{"compound": "beta-ZrSi", "space_group": "Cmcm", "system": "(100) surface, 11.2 Å film", "method": "GGA-PBEsol", "surface energy γ [J m-2]": 2.56}
{"compound": "tetragonal Mg-Y-Au compound MgYAu2", "space_group": "P4/mmm, no. 123", "system": "(110) facet, film thickness 4.8 Å", "method": "HSE12s", "remark": "doubtful: it includes the strain energy of another functional's geometry", "surface energy γ [J m-2]": 0.88}
{"compound": "trigonal V-W compound V2W7", "space_group": "P-3m1, no. 164", "system": "(10-10) facet, film thickness 15.2 Å", "method": "r²SCAN", "surface energy γ [J m-2]": 3.66}
{"compound": "tetragonal GeTe (germanium telluride)", "space_group": "P4/m, no. 83", "system": "(001) facet, film thickness 9.9 Å", "method": "PET-MAD-S 1.6 (machine-learned potential)", "surface energy γ [J m-2]": 0.40}
{"compound": "rhombohedral Zr2GaC (zirconium gallium carbide)", "space_group": "R3m, no. 160", "system": "(11-20) facet, film thickness 6.6 Å", "method": "GGA-PBEsol", "surface energy γ [J m-2]": 2.00}
{"compound": "orthorhombic PtGeTe", "space_group": "Pca2_1, no. 29", "system": "(010) facet, film thickness 6.3 Å", "method": "r²SCAN", "surface energy γ [J m-2]": 0.48}
{"compound": "MnSi2", "space_group": "I4/mmm", "system": "(001) surface, 14.6 Å film", "method": "GGA-PBEsol", "surface energy γ [J m-2]": 2.26}
{"compound": "tetragonal PrCrO4 (praseodymium chromate(V))", "space_group": "I4_1/amd, no. 141", "system": "(110) facet, film thickness 5.1 Å", "method": "GGA-PBEsol", "surface energy γ [J m-2]": 0.66}
{"compound": "orthorhombic Au3In4Sb2 (gold indium antimonide)", "space_group": "Immm, no. 71", "system": "(010) facet, film thickness 9.4 Å", "method": "r²SCAN+SOC", "remark": "doubtful: it includes the strain energy of another functional's geometry", "surface energy γ [J m-2]": 0.45}
{"compound": "orthorhombic Cs-K-Au compound CsK2Au2", "space_group": "Cmc2_1, no. 36", "system": "(100) facet, film thickness 5.1 Å", "method": "HSE12s", "remark": "doubtful: it includes the strain energy of another functional's geometry", "surface energy γ [J m-2]": 0.12}
{"compound": "monoclinic Zr2Ti2N3 (zirconium titanium nitride)", "space_group": "C2/m, no. 12", "system": "(001) facet, film thickness 10.2 Å", "method": "r²SCAN", "surface energy γ [J m-2]": 2.11}
{"compound": "orthorhombic In4GaP4As", "space_group": "Imm2, no. 44", "system": "(100) facet, film thickness 6.2 Å", "method": "r²SCAN+D3(BJ)", "surface energy γ [J m-2]": 0.88}
{"compound": "tetragonal Zr2TaGe2 (zirconium tantalum germanide)", "space_group": "P4/mbm, no. 127", "system": "(101) facet, film thickness 9.9 Å", "method": "r²SCAN", "surface energy γ [J m-2]": 2.30}
{"compound": "tetragonal BeOsSi (beryllium osmium silicide)", "space_group": "I4mm, no. 107", "system": "(100) facet, film thickness 8.9 Å", "method": "HSE", "remark": "doubtful: it includes the strain energy of another functional's geometry", "surface energy γ [J m-2]": 3.19}
{"compound": "monoclinic SnSeTe", "space_group": "C2/m, no. 12", "system": "(110) facet, film thickness 15.1 Å", "method": "r²SCAN", "remark": "doubtful: it includes the strain energy of another functional's geometry", "surface energy γ [J m-2]": 0.25}
{"compound": "orthorhombic Ca-La-Zn compound CaLa2Zn", "space_group": "Immm, no. 71", "system": "(001) facet, film thickness 18.4 Å", "method": "N12", "surface energy γ [J m-2]": 1.02}
{"compound": "rhombohedral Mg-Rh-Au-Ag compound Mg4RhAu2Ag", "space_group": "R-3m, no. 166", "system": "(11-20) facet, film thickness 6.8 Å", "method": "optPBE-vdW", "remark": "doubtful: it includes the strain energy of another functional's geometry", "surface energy γ [J m-2]": 1.02}
{"compound": "trigonal ScInN2 (scandium indium nitride)", "space_group": "P3m1, no. 156", "system": "(11-20) facet, film thickness 3.6 Å", "method": "N12", "remark": "doubtful: it includes the strain energy of another functional's geometry", "surface energy γ [J m-2]": 1.28}
{"compound": "orthorhombic Ti-Nb-In compound Ti2NbIn", "space_group": "Cmcm, no. 63", "system": "(001) facet, film thickness 4.7 Å", "method": "PET-OMat-S (machine-learned potential)", "remark": "doubtful: the cells may differ in a second way, such as a distortion that only some of them made, so their differences needn't come from the stated change", "surface energy γ [J m-2]": 1.50}
{"compound": "O3-sodium titanium disulfide", "space_group": "R-3m, no. 166", "system": "(11-20) facet, film thickness 13.9 Å", "method": "HISS", "remark": "doubtful: it includes the strain energy of another functional's geometry", "surface energy γ [J m-2]": 0.22}
{"compound": "Pb4SnSSe4", "space_group": "I4/m", "system": "(100) surface, 9.5 Å film", "method": "GGA-PBEsol", "surface energy γ [J m-2]": 0.35}
{"compound": "orthorhombic Sc3SeS2", "space_group": "Immm, no. 71", "system": "(001) facet, film thickness 5.6 Å", "method": "HSE", "remark": "doubtful: it includes the strain energy of another functional's geometry", "surface energy γ [J m-2]": 1.17}
{"compound": "monoclinic Pb4S2SeTe", "space_group": "C2/m, no. 12", "system": "(100) facet, film thickness 14.0 Å", "method": "PET-OMat-S (machine-learned potential)", "surface energy γ [J m-2]": 0.35}
{"compound": "orthorhombic Ta-Pd compound TaPd3", "space_group": "Pmmn, no. 59", "system": "(100) facet, film thickness 11.3 Å", "method": "GGA-PBEsol", "surface energy γ [J m-2]": 2.05}
{"compound": "tetragonal Hf-Cu-Ga compound Hf4CuGa", "space_group": "P4/mcc, no. 124", "system": "(101) facet, film thickness 4.0 Å", "method": "GGA-PBEsol", "surface energy γ [J m-2]": 1.97}
{"compound": "tetragonal Nb-Mo-Ru compound Nb6MoRu", "space_group": "I4/mmm, no. 139", "system": "(100) facet, film thickness 11.3 Å", "method": "DFT-LDA", "remark": "doubtful: it includes the strain energy of another functional's geometry", "surface energy γ [J m-2]": 2.89}
{"compound": "tetragonal Ca4GeS5", "space_group": "I4, no. 79", "system": "(100) facet, film thickness 13.3 Å", "method": "PET-OMat-S (machine-learned potential)", "surface energy γ [J m-2]": 0.50}
{"compound": "rhombohedral Sr2YSbO6", "space_group": "R-3, no. 148", "system": "(11-20) facet, film thickness 11.7 Å", "method": "HSE", "surface energy γ [J m-2]": 1.20}
{"compound": "Pd2AuSn4", "space_group": "R-3m", "system": "(10-11) surface, 7.5 Å film", "method": "optB88-vdW", "remark": "doubtful: it includes the strain energy of another functional's geometry", "surface energy γ [J m-2]": 0.74}
{"compound": "monoclinic Hf2NiGe2 (hafnium nickel germanide)", "space_group": "C2/m, no. 12", "system": "(010) facet, film thickness 7.8 Å", "method": "r²SCAN", "surface energy γ [J m-2]": 2.19}
{"compound": "rhombohedral Ta-W-Mo compound TaW2Mo2", "space_group": "R-3m, no. 166", "system": "(0001) facet, film thickness 4.6 Å", "method": "r²SCAN", "surface energy γ [J m-2]": 3.12}
{"compound": "trigonal Li3YAs2 (lithium yttrium arsenide)", "space_group": "P-3m1, no. 164", "system": "(10-10) facet, film thickness 10.9 Å", "method": "DFT-LDA", "remark": "doubtful: it includes the strain energy of another functional's geometry", "surface energy γ [J m-2]": 1.31}